{"formula": "α-cristobalite SiO2(101) with 4.9 single silanols per nm²", "case": "etch step (*O)2SiF2 + HF(g) + HF(g) → (*O)SiF3 + *OH + HF(g) (HF breaking the Si-O back bond, with a second HF as the proton's relay; once the site has reacted with 1 HF), 1.63 nm² cell", "xc": "ωB97M-V//r2SCAN+rVV10 with a CCSD(T) cluster correction", "remark": "not checked against measurements", "co-adsorption energy of both molecules before reaction (negative if bound) [eV]": -1.20, "reaction energy (from the separated reactants to the separated products) [eV]": -0.31, "reaction energy (from the separated reactants to the adsorbed products, before desorption) [eV]": -0.77, "desorption energy of the gaseous product [eV]": 0.46}
{"formula": "NH₂/NH-terminated β-Si₃N₄(0001) (6.0 NH₂/nm², 6.0 NH/nm²)", "case": "etch step (*N)2(*NH)HfF + HF(g) + H2O(g) → (*N)2HfF2···*NH2 + H2O(g) (HF adding across the Hf-N back bond (to *NH), with H2O as the proton's relay; Hf in place of the reacting Si atom; the site also has a dative bond to *NH), 1.50 nm² cell", "xc": "HSE06-D3(BJ)//r2SCAN+rVV10 with a ωB97M-V cluster correction", "remark": "not checked against measurements", "co-adsorption energy of both molecules before reaction (negative if bound) [eV]": -1.23, "reaction energy (from the separated reactants to the separated products) [eV]": -1.65, "reaction energy (from the separated reactants to the adsorbed products, before desorption) [eV]": -2.08, "desorption energy of the gaseous product [eV]": 0.44}
{"formula": "Si(100)(2×1)-H, one H atop each dimer atom", "case": "etch step (*Si)2(*SiH)SiF + HF(g) + H2O(g) → (*Si)2SiF2 + *SiH2 + H2O(g) (HF breaking the Si-Si dimer bond, with H2O as the proton's relay), 1.18 nm² cell", "xc": "rev-vdW-DF2//r2SCAN+rVV10", "remark": "not checked against measurements", "co-adsorption energy of both molecules before reaction (negative if bound) [eV]": -0.74, "reaction energy (from the separated reactants to the separated products) [eV]": -1.43, "reaction energy (from the separated reactants to the adsorbed products, before desorption) [eV]": -1.62, "desorption energy of the gaseous product [eV]": 0.19}
{"formula": "H-terminated Si₀.₅Ge₀.₅(100)-(2×1) with one H per dimer atom", "case": "etch step (*GeH)(*Si)2SiF + HF(g) + H2O(g) → (*Si)2SiF2 + *GeH2 + H2O(g) (HF breaking the Si-Ge dimer bond, with H2O as the proton's relay), at the Si that starts bonded to F at 1.62, Si at 2.35, Si at 2.36 and Ge at 2.46 Å, whose 2.46 Å bond breaks, 1.22 nm² cell", "xc": "RPBE//r2SCAN+rVV10", "remark": "not checked against measurements; one random arrangement of the alloy", "co-adsorption energy of both molecules before reaction (negative if bound) [eV]": -0.34, "reaction energy (from the separated reactants to the separated products) [eV]": -0.94, "reaction energy (from the separated reactants to the adsorbed products, before desorption) [eV]": -0.89, "desorption energy of the gaseous product [eV]": -0.05}